DFT results

Q: What does vdW-DF2 give for Sr2TaNO3 [Immm] (at 8 GPa)?
A: The computed min. direct gap is 0.668 eV.

Task: estimate the HSE result for Cu2SrO2 [I41/amd].
Answer: computed min. direct gap 3.210 eV
In experiments on it, the band gap is 3.3 eV (298 K).